r2SCAN+rVV10 run on SiO₂ on (001) silicon, Si dangling bond (backed by three Si, a model of the Pb1 centre) near the interface, 0.6 Å into the Si from interface 2, total charge 0, reaction: Si• + H2 → Si-H + H (remark: one path at one site in one model; the end is hardly a minimum; the products have a lower arrangement; the same calculation in HSE06 missed its lab check) finished: final-state energy on the reaction path, measured from the unreacted neutral dangling bond and isolated H₂ = 1.01 eV